DFT results

[r²SCAN] Ga11Ti5 [P4mm, No. 99], Mo atom occupying a Ti lattice site (site 1 of 5), 10% Mo-doped: electronic density of states near the Fermi level (within about 0.4 eV) = 0.400 states/eV per atom
[SevenNet-l3i5 (machine-learned potential)] Ba2BrF2I [P4mm, No. 99], neutral vacancy on the Br sublattice, 24-atom supercell, elemental reference states: formation enthalpy = 2.4 eV
[PBEsol] antiperovskite AlCSm3, neutral vacancy on the Al sublattice, 40-atom supercell (remark: doubtful): net spin magnetic moment per cell = 135.4 Bohr magnetons
[HSE06] Mg2O4V [Fd-3m, No. 227]: electronic density of states near the Fermi level (within about 0.4 eV) = 0.000 states/eV per atom, largest single-site spin moment (m_max) = 0.817 Bohr magnetons
[r²SCAN+rVV10] Ir3Mn [I4/mmm, No. 139]: electronic density of states near the Fermi level (within about 0.4 eV) = 0.810 states/eV per atom, largest single-site spin moment (m_max) = 3.574 Bohr magnetons
[TM] PZO [R-3, No. 148] (remark: doubtful: it includes the strain energy of another functional's geometry): enthalpy of formation = -2.5 eV/atom
[PBEsol] AsKRb2 [P63/mmc, No. 194], Si atom occupying an As lattice site, 1 out of 8: electronic density of states near the Fermi level (within about 0.4 eV) = 0.622 states/eV per atom
[HSE06] Ta4MoCr [P4/mmm], (110) surface, 4.5 Å film: vacuum work function = 4.6 eV
[GAM] CdGa2HfO6 [P-3m1, No. 164] (remark: doubtful): directional harmonic mean hole mass ⟨1/mh*⟩⁻¹ = 2.356 m_0
[r²SCAN] As4CdIn4Se [R3m, No. 160], S atom occupying an As lattice site (site 1 of 4), 1 out of 16 (remark: doubtful): substitutional energy = -0.2 eV
[PBEsol] Ag2CaS2 [P-3m1, No. 164], (11-20) slab, 10.3-Å-thick slab: ionisation energy = 4.7 eV
[HSE06] AlMn2O6 [P-31m, No. 162], (10-10) slab, 12.2-Å-thick slab (remark: doubtful): CBM depth below vacuum = 6.6 eV
[rVV10] Mo2NbS10Ta2 [P1, No. 1], I atom occupying a S lattice site (site 5 of 10), 1 out of 20: electronic density of states near the Fermi level (within about 0.4 eV) = 0.417 states/eV per atom
[r²SCAN] AlAsIn3N3 [Pm, No. 6]: a = 5.568 Å, unit-cell parameter b = 3.537 Å, lattice parameter c = 7.129 Å
[r²SCAN] Al4Co7IrTa4 [Immm, No. 71], two dopants in close proximity: electronic density of states near the Fermi level (within about 0.4 eV) = 0.202 states/eV per atom, spin polarisation in the vicinity of the Fermi level = 98.39 %, net spin magnetic moment per cell = 16 Bohr magnetons, largest single-site spin moment (m_max) = 1.302 Bohr magnetons
[HSE06] AuPd6Pt [P4/mmm, No. 123], neutral vacancy on the Pd sublattice (next to 4 Au and 8 Pd), 32-atom supercell, elemental reference states (remark: doubtful: it includes the strain energy of another functional's geometry): formation enthalpy = 1.0 eV
[PBEsol] ordered InP0.8As0.2 [I-4, No. 82]: calculated energy gap = 0.4 eV
[r²SCAN+rVV10] TiS3 [P21/m], Ni substituting for S (site 3 of 3), 1 in 24: a = 4.978 Å, unit-cell parameter b = 3.391 Å, lattice parameter c = 8.820 Å, average distance from the dopant site to its 4 nearest neighbors = 2.588 Å, volume change per atom = -0.668 %
[SevenNet-0 (machine-learned potential)] NaZnP [P63/mmc], Li substituting for Zn, 1 in 8: substitutional energy = 0.0 eV
[r²SCAN] BaLaO [P4/nmm, No. 129], S atom occupying an O lattice site, 1 out of 8: electronic density of states near the Fermi level (within about 0.4 eV) = 1.140 states/eV per atom
[PET-OMAD-S+D3(BJ) (machine-learned potential)] AsGeSe [C2/m, No. 12]: bulk modulus B = 38 GPa
[r²SCAN] Y3RuO6 [R-3], neutral Cu interstitial, 40-atom cell, from the pure elements (remark: doubtful: it includes the strain energy of another functional's geometry): formation enthalpy = 3.0 eV
[PBEsol+DMFT] AlB2-type manganese diboride: max. long-lived d moment (PM state) = 1.806 Bohr magnetons, maximum equal-time d-shell moment = 2.500 Bohr magnetons
[r²SCAN] Ir7Ti [Fm-3m, No. 225], Rh atom occupying an Ir lattice site (next to 10 Ir and 2 Ti), 1 out of 28: substitutional energy = 0.0 eV